Computed values

Task: estimate the OFR2 result for ScCuSi2O6 [R32].
Answer: electron effective mass m* 0.82 mₑ